| crystal | symmetry | method | result |
|---|---|---|---|
| monoclinic Rh₇SnBi₂Te₂ | C2/m | DFT (r2SCAN) | interband ε2 (3 eV) 13; interband ε2 (5 eV) 6.3 |
| tetragonal Fe₄Ni₂GeSi | P4̄m2 | DFT (r2SCAN) | interband ε2 (0.5 eV) 11; interband ε2 (0.75 eV) 8.9; interband ε2 (1 eV) 21; interband ε2 (1.25 eV) 21; interband ε2 (1.5 eV) 18; interband ε2 (2 eV) 19 |
| CaPb2As2 | R-3m | r2SCAN+rVV10 | interband ε2 (0.5 eV) 1.9; interband ε2 (0.75 eV) 2.2; interband ε2 (1 eV) 2.5; interband ε2 (1.25 eV) 3.5; interband ε2 (1.5 eV) 6.6; interband ε2 (2 eV) 8.6 |
| rhombohedral BaRhIrCu | R3m | DFT (r2SCAN) | interband ε2 (3 eV) 14; interband ε2 (5 eV) 5.5 |
| tetragonal TiNbGe | P4/nmm | DFT (r2SCAN) | interband ε2 (3 eV) 19; interband ε2 (5 eV) 7.9 |
| Cu6FeO8 | Fm-3m | r2SCAN+U | interband ε2 (0.5 eV) 5.8; interband ε2 (0.75 eV) 6.7; interband ε2 (1 eV) 7.6; interband ε2 (1.25 eV) 5.7; interband ε2 (1.5 eV) 3.0; interband ε2 (2 eV) 3.1 |
| hexagonal La₅Pt₃ | P6₃/mcm | DFT (r2SCAN) | interband ε2 (3 eV) 7.4; interband ε2 (5 eV) 8.6 |
| tetragonal LaRuPtGa₂ | P4/nmm | DFT (r2SCAN) | interband ε2 (3 eV) 11; interband ε2 (5 eV) 7.5 |
| orthorhombic Y₂Mg₇ | Cmcm | DFT (r2SCAN) | interband ε2 (0.5 eV) 111; interband ε2 (0.75 eV) 75; interband ε2 (1 eV) 47; interband ε2 (1.25 eV) 36; interband ε2 (1.5 eV) 25; interband ε2 (2 eV) 15 |
| Ag7Ga3 | C2/m | DFT (r2SCAN) | interband ε2 (3 eV) 5.6; interband ε2 (5 eV) 3.9 |
| tetragonal ordered Ta₇W₀.₅Mo₀.₅ | P4/mmm | DFT (r2SCAN) | interband ε2 (3 eV) 17; interband ε2 (5 eV) 16 |
| hexagonal Ag₅Se | P6̄2m | DFT (r2SCAN) | interband ε2 (3 eV) 11; interband ε2 (5 eV) 6.4 |
| hexagonal Mg₂Cu₃Si | P6₃/mmc | DFT (r2SCAN) | interband ε2 (0.5 eV) 17; interband ε2 (0.75 eV) 10; interband ε2 (1 eV) 19; interband ε2 (1.25 eV) 30; interband ε2 (1.5 eV) 32; interband ε2 (2 eV) 26 |
| FeNi | I41/amd | DFT (r2SCAN) | interband ε2 (3 eV) 16; interband ε2 (5 eV) 5.8 |
| tetragonal Th₂CuC₂ | I4/mmm | DFT (r2SCAN) | interband ε2 (3 eV) 8.2; interband ε2 (5 eV) 8.5 |
| orthorhombic La₂PtSn | Amm2 | DFT (r2SCAN) | interband ε2 (0.5 eV) 32; interband ε2 (0.75 eV) 29; interband ε2 (1 eV) 26; interband ε2 (1.25 eV) 25; interband ε2 (1.5 eV) 26; interband ε2 (2 eV) 17 |